alpha-Ga2O3 (space group No. 167), C_O, charge state -1, 1 unpaired electron
functional: DFT-PBEsol
interatomic separation r(C-Ga) for the 2 Ga atoms closest to C: 1.92 Å
stretching force constant between carbon and each of its 2 nearest gallium atoms: 12.5 eV/Å²
C–Ga distance (3rd to 4th nearest Ga atoms): 2.04 Å
C–Ga bond-stretching force constant k (3rd–4th closest Ga atoms): 5.0 eV/Å²